DFT results

beryllium zinc sulfide BeZnS2 (Pmc21) by B1WC → calculated smallest direct gap 4.460 eV
MgCdSSe (R3m), -1.5% (0001) biaxial strain by HSE06 → calculated smallest direct gap 2.140 eV
NaPSe2 (R-3m), in the unit cell of NaAsSe2 by LC-ωPBE → calculated smallest direct gap 5.614 eV
CsCdClBr2 (P21/m) by HSE06 → calculated smallest direct gap 4.380 eV
delafossite YCuO2 (R-3m), +2% uniaxial strain along [11-20] by HISS → calculated smallest direct gap 4.582 eV
cesium barium chloride Cs2BaCl4 (I4/mmm) by PBE0 → calculated smallest direct gap 6.608 eV
Sn2PbSi5 (P-42m) by HSE06 → calculated smallest direct gap 0.542 eV, shear modulus (Hill average) 45.06 GPa, Young's modulus (Hill average) 110.7 GPa, elastic constant C11 112.0 GPa, elastic constant C12 45.17 GPa, elastic constant C13 46.13 GPa
calcium gold oxide CaAuO2 (C2/m) by r2SCAN → calculated smallest direct gap 1.780 eV